Simulation summary

[vdW-DF-cx] Mg4NiO5 (C2/m), Fe(Ni) defect, 1/5 substitution: net spin magnetization integrated over the cell = 12 μB, highest spin moment of any atom = 3.577 μB
[LDA] SnGeTe2 (Pmc21), two-dimensional (2D) nanosheet, 1-layer-thick film (remark: doubtful): conduction band minimum below the vacuum level = 3.5 eV
[HSE06] Cs2PbZn2S4 (C2/m), (010) facet, d_slab = 8.1 Å: computed min. direct gap = 2.633 eV
[LDA] MAX-phase Ti2GaN, Ge(Ga) defect, 1/8 substitution: DOS within ~0.4 eV of EF = 0.443 states/eV per atom
[r2SCAN] BaLa2Se3 (P-3m1), Te(Se) defect (next to 3 Ba and 3 La), 1/12 substitution: ΔE_sub = 0.9 eV
[PBEsol] CrMnRuSb (F-43m), V(Cr)[0] defect, 32 atoms/cell (remark: doubtful): DOS within ~0.4 eV of EF = 0.438 states/eV per atom, spin polarization P close to the Fermi level = 73.47 %, net spin magnetization integrated over the cell = 16.09 μB, highest spin moment of any atom = 3.396 μB
[r2SCAN] Ca2Ir3PdGe4 (P-4m2), O(i)[0] defect, 30 atoms/cell: maximum host-atom displacement = 0.295 angstrom
[PBEsol] AgZn2GaSe4 (I-42m), P substituting for Se, 1 in 16: computed largest energy gap near the Fermi level = 0.665 eV, computed energy of the lowest unoccupied state relative to the highest occupied state = 0.000 eV
[r2SCAN] LuCuO3 (Pnma) (remark: doubtful): harmonic average of the effective mass of holes over crystal directions = 2.657 m0
[r2SCAN] Ta4CoSi (I422): a-axis length = 6.155 angstrom, lattice parameter c = 4.973 angstrom
[HSE06] Ca2Pt3CuAl4 (P-4m2), neutral Al-on-Pt antisite (4-fold site), 30-atom cell: DOS within ~0.4 eV of EF = 0.385 states/eV per atom
[rVV10] V2Pt2SSe7 (Pm), Vac(Se)[0] defect (site 6 of 7), 24 atoms/cell: DOS within ~0.4 eV of EF = 0.438 states/eV per atom, spin polarization P close to the Fermi level = 36.33 %, net spin magnetization integrated over the cell = 1.991 μB, highest spin moment of any atom = 1.005 μB